DFT results

[r2SCAN-L] K3TiTa2O9 (potassium titanium tantalum oxide) (space group #164): mean density of states in a window of roughly ±0.4 eV centred on E_F = 0.389 states/eV per atom